According to transition-state theory on RPBE with PBEsol's prefactor, a Cr adatom on Rh(110) (remark: the same calculation in r2SCAN+rVV10 missed its lab check on barriers) has a site-to-site jump frequency per path along the easiest direction at 25 °C of 3.2e+08 s⁻¹, a site-to-site jump frequency per path along the easiest direction at 100 °C of 1.7e+09 s⁻¹, a site-to-site jump frequency per path along the easiest direction at 250 °C of 1.1e+10 s⁻¹ and a site-to-site jump frequency per path along the easiest direction at 400 °C of 3.2e+10 s⁻¹.
According to transition-state theory on r2SCAN+rVV10, a single chlorine adatom on a bare TaC(100) surface (remark: this method missed its lab check on barriers) has a site-to-site jump frequency per path along the easiest direction at 25 °C of 3500 s⁻¹, a site-to-site jump frequency per path along the easiest direction at 100 °C of 210000 s⁻¹, a site-to-site jump frequency per path along the easiest direction at 250 °C of 2.3e+07 s⁻¹ and a site-to-site jump frequency per path along the easiest direction at 400 °C of 3.2e+08 s⁻¹.
According to transition-state theory on PBEsol with r2SCAN+rVV10's prefactor, a Mn adatom on Au(100) (remark: the same calculation in r2SCAN+rVV10 missed its lab check on barriers) has a site-to-site jump frequency per path along the easiest direction at 25 °C of 0.0050 s⁻¹, a site-to-site jump frequency per path along the easiest direction at 100 °C of 5.1 s⁻¹, a site-to-site jump frequency per path along the easiest direction at 250 °C of 13000 s⁻¹ and a site-to-site jump frequency per path along the easiest direction at 400 °C of 1e+06 s⁻¹.
At the transition-state theory on PBEsol with r2SCAN+rVV10's prefactor level, a Ti adatom on Re(0001) (remark: the same calculation in r2SCAN+rVV10 missed its lab check on barriers) shows a site-to-site jump frequency per path along the easiest direction at 25 °C of 8.2e+08 s⁻¹, a site-to-site jump frequency per path along the easiest direction at 100 °C of 4e+09 s⁻¹, a site-to-site jump frequency per path along the easiest direction at 250 °C of 2.5e+10 s⁻¹ and a site-to-site jump frequency per path along the easiest direction at 400 °C of 6.7e+10 s⁻¹.
According to transition-state theory on PBEsol with r2SCAN+rVV10's prefactor, an isolated Co adatom on a pseudomorphic Au monolayer on Ru(0001) (remark: not checked against measurements; the added element's arrangement is assumed) has a site-to-site jump frequency per path along the easiest direction at 25 °C of 5.5e+10 s⁻¹ and a site-to-site jump frequency per path along the easiest direction at 100 °C of 1.2e+11 s⁻¹.
At the transition-state theory on r2SCAN+rVV10 level, a single Co adatom on Ta(110) with Mo in a quarter of its top layer (remark: not checked against measurements; functionals disagree on its spin; the added element's arrangement is assumed) shows a site-to-site jump frequency per path along the easiest direction at 25 °C of 62 s⁻¹, a site-to-site jump frequency per path along the easiest direction at 100 °C of 8500 s⁻¹, a site-to-site jump frequency per path along the easiest direction at 250 °C of 2.4e+06 s⁻¹ and a site-to-site jump frequency per path along the easiest direction at 400 °C of 5.3e+07 s⁻¹.
At the transition-state theory on PBEsol with r2SCAN+rVV10's prefactor level, a single W adatom on Mo(110) with Ag in a quarter of its top layer (remark: not checked against measurements; the adatom is metastable, as it's lower once it enters or rearranges the surface; the added element's arrangement is assumed) shows a site-to-site jump frequency per path along the easiest direction at 25 °C of 3.9e-17 s⁻¹, a site-to-site jump frequency per path along the easiest direction at 100 °C of 2.4e-11 s⁻¹, a site-to-site jump frequency per path along the easiest direction at 250 °C of 9.4e-05 s⁻¹ and a site-to-site jump frequency per path along the easiest direction at 400 °C of 0.43 s⁻¹.
According to transition-state theory on r2SCAN+rVV10 with RPBE's prefactor, an isolated Co adatom on Co(0001) with in-surface Sb at a concentration of 1/4 ML (remark: not checked against measurements; the adatom is metastable, as it's lower once it enters or rearranges the surface; the added element's arrangement is assumed) has a site-to-site jump frequency per path along the easiest direction at 25 °C of 390000 s⁻¹, a site-to-site jump frequency per path along the easiest direction at 100 °C of 9e+06 s⁻¹, a site-to-site jump frequency per path along the easiest direction at 250 °C of 3.2e+08 s⁻¹ and a site-to-site jump frequency per path along the easiest direction at 400 °C of 2.3e+09 s⁻¹.
According to transition-state theory on HSE06//r2SCAN+rVV10 with r2SCAN+rVV10's prefactor, one Bi atom adsorbed on the bare (0001) surface of α-Al2O3 (remark: the same calculation in r2SCAN+rVV10 missed its lab check on barriers) has a site-to-site jump frequency per path along the easiest direction at 25 °C of 81000 s⁻¹, a site-to-site jump frequency per path along the easiest direction at 100 °C of 2.2e+06 s⁻¹, a site-to-site jump frequency per path along the easiest direction at 250 °C of 9.5e+07 s⁻¹ and a site-to-site jump frequency per path along the easiest direction at 400 °C of 7.6e+08 s⁻¹.
According to transition-state theory on rev-vdW-DF2 with r2SCAN+rVV10's prefactor, a single Ru adatom on monolayer MoTe2 (remark: the same calculation in r2SCAN+rVV10 missed its lab check on barriers; the adatom is metastable, as it's lower once it enters or rearranges the surface) has a site-to-site jump frequency per path along the easiest direction at 25 °C of 0.00080 s⁻¹, a site-to-site jump frequency per path along the easiest direction at 100 °C of 1.3 s⁻¹, a site-to-site jump frequency per path along the easiest direction at 250 °C of 5600 s⁻¹ and a site-to-site jump frequency per path along the easiest direction at 400 °C of 590000 s⁻¹.
At the transition-state theory on r2SCAN+rVV10 level, Al/Cu(100) (single adatom, 3% biaxial compression) (remark: not checked against measurements) shows a site-to-site jump frequency per path along the easiest direction at 25 °C of 8400 s⁻¹, a site-to-site jump frequency per path along the easiest direction at 100 °C of 510000 s⁻¹, a site-to-site jump frequency per path along the easiest direction at 250 °C of 5.5e+07 s⁻¹ and a site-to-site jump frequency per path along the easiest direction at 400 °C of 7.4e+08 s⁻¹.
At the transition-state theory on RPBE with r2SCAN+rVV10's prefactor level, a single sulfur adatom on a bare ZrN(100) surface (remark: the same calculation in r2SCAN+rVV10 missed its lab check on barriers; the program warned about an electronic state; only a scale, as the barrier is under 3 kT) shows a site-to-site jump frequency per path along the easiest direction at 250 °C of 4.6e+11 s⁻¹ and a site-to-site jump frequency per path along the easiest direction at 400 °C of 8.1e+11 s⁻¹.